Simulation summary

## Pb3O4 (space group Pbam)
LDA results
theoretical band-gap energy: 0.97 eV
measured: Pb3O4 (red lead, P42/mbc): band gap = 2.14 eV

## RuPd2O6 (ruthenium palladium oxide) (space group P-31m, No. 162)
r2SCAN+rVV10 results
length of lattice vector a: 5.305 angstrom
lattice constant c: 4.166 angstrom
ρ_calc: 6.703 g/cm3
nearest-neighbor distance averaged over all atoms: 1.995 angstrom
mean bond length at the Pd site for 6-fold coordination: 2.019 angstrom

## B2 MnPd (space group Pm-3m), Zr substituting for Mn, 1 in 16
r²SCAN results
length of lattice vector a: 3.127 angstrom
average of the 8 shortest interatomic distances from the doping site: 2.720 angstrom
change in cell volume per atom: 1.775 %

## Zr3O (zirconium oxide) (space group R-3c, No. 167), sodium at the zirconium position, 1 in 24
HSE06 results
remark: doubtful: it includes the strain energy of another functional's geometry
substitution energy: 2.55 eV

## Ca3Cu4 intermetallic (space group R-3, No. 148), silver at the copper position (site 1 of 3), 1 in 16
HSEsol results
N(E) within ~0.4 eV of EF: 0.379 states/eV per atom

## Hf2In4Ga (space group P4/mbm), neutral In-on-Hf antisite, 28-atom cell
GGA-PBEsol results
reflectance R at λ = 589 nm: 60.94 %
RI at 589 nm: 3.731
imaginary refractive index (589 nm): 3.978
RI at 193 nm: 0.707
imaginary refractive index (193 nm): 2.404

## CeCd3 intermetallic (space group I4/mmm, No. 139)
GGA-PBEsol results
magnetic moment per atom: 0.20 μB/atom

## Ga2In4AsSb5 (space group P3m1, No. 156)
HISS results
theoretical gap between the highest occupied and lowest unoccupied levels: 0.174 eV

## CaAu2Al (space group Pnma), (100) surface, 11.2 Å film
GGA-PBEsol results
workfunction: 4.36 eV

## B11 AuTi (space group P4/nmm, No. 129), germanium at the titanium position, 1 in 16
HSE06 results
N(E) within ~0.4 eV of EF: 0.381 states/eV per atom

## Y5CS5(010) (space group C2/m, No. 12), 8.1 Å film
r²SCAN results
surface energy per unit area: 0.67 J/m^2

## KAsSe2 (space group Cc, No. 9), iodine at the selenium position (site 2 of 4), 1 in 16
GGA-PBEsol results
net spin magnetic moment per cell: 1.002 Bohr magnetons
largest single-site spin moment (m_max): 0.199 Bohr magnetons